DFT results

GGA-PBEsol gives Ag4C4N4Te3S (Pm) (+3% biaxial strain in the (001) plane) a strong optical absorption onset E_onset at 10 μm⁻¹ of 2.624 eV, a spectral reflectance at 589 nm of 19.57 %, an index of refraction at 589 nm of 2.575, an index of refraction at 193 nm of 1.666 and a k at 193 nm of 1.036. SevenNet-l3i5 (machine-learned potential) predicts that NaLi2MoF6 (R-3) has a Hill shear modulus of 19.36 GPa, a Young's modulus E in the Hill approximation of 51.04 GPa, an elastic tensor component C11 of 70.16 GPa, an elastic tensor component C12 of 28.18 GPa, an elastic tensor component C13 of 34.89 GPa and an elastic tensor component C33 of 90.87 GPa. r²SCAN predicts that Ti2NbNi3Cu3Al3 (Imm2) (at 5 GPa) has a volume per atom of 12.7 A^3/atom. rSCAN predicts that LaFeN2 (P3121) has a density of states within about 0.4 eV of the Fermi energy of 0.560 states/eV per atom, a spin polarization ratio near the Fermi energy of -25.42 % and a maximum atom-resolved spin moment of 2.449 μB.